Computed values

Task: estimate the r2SCAN+rVV10 result for Sc2Ta2W3Re2 (space group I4mm) (remark: the magnetic order is undecided).
Answer: net magnetic moment μ 0.1 μ_B/atom

Task: estimate the r2SCAN+U result for Ni16CrSi7O32 (space group Cm).
Answer: density 4.94 g/cc and E_hull (compound itself excluded from the hull) 11 meV atom⁻¹